First-principles data

crystal, space group, system, method, calculated smallest direct gap [eV]
MgMoN2, P63/mmc, -, r²SCAN, 1.787
K3H2F, Immm, "(100) surface, 5.8 Å film", HSE, 3.661
GaIn5P6, C2, "(100) surface, 12.3 Å thick", HSE, 1.864
Cd3ZnS2Se2, Amm2, "(010) surface, 5.3 Å film", HSE, 2.342
Ca3Ga2O6, I4/mmm, "(101) surface, 3.7 Å thick", HSE12, 4.173
CsGaCl3, P-1, "(010) surface, 6.6 Å film", HSE, 5.091
CuVO3, Cm, "(010) surface, 9.4 Å film", LDA, 0.221
lithium orthoniobate, I4/mmm, "(100) surface, 8.2 Å thick", HISS+SOC, 5.383
Sn4GeSSe9, Cm, -, r2SCAN+D3(BJ), 0.784
GeHfO8Ti2, Immm, "(001) surface, 9.8 Å thick", HSE, 3.098
ordered Hg0.8Zn0.2Se0.4Te0.6, Imm2, "(100) surface, 8.9 Å thick", HSE, 1.206
ordered In0.6Ga0.4As0.4Sb0.6, R3m, -, HISS, 0.244